Computed values

harmonic transition-state theory on optB88-vdW//rev-vdW-DF2 gives the reaction HCOOH* → HCOO* + H* on Ru(10-15) precovered with 0.6 cymene per nm² (1.69 nm² cell, cymene: p-cymene) (remark: the same calculation in rev-vdW-DF2 missed its lab check on clean surfaces' barriers; the search may have missed a lower arrangement of the layer; any barrier to entering the layer is left out) a base-10 logarithm of the reaction probability per incident gas molecule at 300 °C, if not blocked by the layer of 0.0.